## Cs2AuBr in P4/mmm, tetragonal
PBEsol results
theoretical lowest direct bandgap: 2.733 eV

## delafossite copper aluminum oxide in R-3m, rhombohedral, -2% equibiaxial strain in (11-20)
HSE06 results
theoretical lowest direct bandgap: 3.956 eV